DFT results

optB86b-vdW on r2SCAN geometries gives Ge diffusion by exchange with a vacancy in tantalum disilicide (#180) (on Si's site, paired with a vacancy of Si) (remark: not checked against measurements) an E_b(solute–vacancy), with E_b > 0 for attraction of 0.18 eV.
DFT (r2SCAN) gives Ni migration by the vacancy mechanism in HfN (Fm-3m) (on N's site, paired with a vacancy of N) (remark: not checked against measurements) an E_b(solute–vacancy), with E_b > 0 for attraction of 0.09 eV.
PBEsol on r2SCAN geometries gives Li diffusion by exchange with a vacancy in titanium disilicide (#70) (on Si's site, paired with a vacancy of Si, axes a < b < c) (remark: not checked against measurements) an E_b(solute–vacancy), with E_b > 0 for attraction of 0.48 eV.
RPBE on r2SCAN geometries predicts that Hf diffusion by exchange with a vacancy in titanium trialuminide (#139) (on Al's site, paired with a vacancy of Al) (remark: not checked against measurements; the host rearranges differently round the pair and the lone vacancy) has an E_b(solute–vacancy), with E_b > 0 for attraction of 0.61 eV.
PBEsol on r2SCAN geometries gives Ga diffusion by exchange with a vacancy in nickel monoaluminide (#221) (on Al's site, paired with a vacancy of Al) (remark: not checked against measurements) an E_b(solute–vacancy), with E_b > 0 for attraction of 0.09 eV.
DFT (r2SCAN) predicts that Ge migration by the vacancy mechanism in CuAl2 (I4/mcm) (on Al's site, paired with a vacancy of Al) (remark: not checked against measurements) has an E_b(solute–vacancy), with E_b > 0 for attraction of 0.12 eV.
DFT (r2SCAN) gives Ti diffusion by exchange with a vacancy in ruthenium aluminide (#221) (on Al's site, paired with a vacancy of Al) (remark: not checked against measurements; the vacancy wasn't relaxed in its final electronic state) an E_b(solute–vacancy), with E_b > 0 for attraction of 0.04 eV.
RPBE on r2SCAN geometries predicts that Ag diffusion by exchange with a vacancy in titanium monocarbide (#225) (on Ti's site, paired with a vacancy of Ti) (remark: not checked against measurements) has an E_b(solute–vacancy), with E_b > 0 for attraction of 2.32 eV.
RPBE on r2SCAN geometries gives Li diffusion by exchange with a vacancy in pentatitanium trisilicide (#193) (on Ti's site, paired with a vacancy of Ti) (remark: not checked against measurements) an E_b(solute–vacancy), with E_b > 0 for attraction of 0.08 eV.
optB86b-vdW on r2SCAN geometries gives Ni diffusion by exchange with a vacancy in zirconium mononitride (#225) (on N's site, paired with a vacancy of N) (remark: not checked against measurements) an E_b(solute–vacancy), with E_b > 0 for attraction of 0.05 eV.
DFT (r2SCAN) gives Co diffusion by exchange with a vacancy in diniobium nitride (#162) (on Nb's site, paired with a vacancy of Nb) (remark: not checked against measurements) an E_b(solute–vacancy), with E_b > 0 for attraction of 0.32 eV.
DFT (r2SCAN) gives Co migration by the vacancy mechanism in NbB2 (P6/mmm) (on Nb's site, paired with a vacancy of Nb) (remark: not checked against measurements; the ideal crystal is unstable in this method) an E_b(solute–vacancy), with E_b > 0 for attraction of -0.01 eV.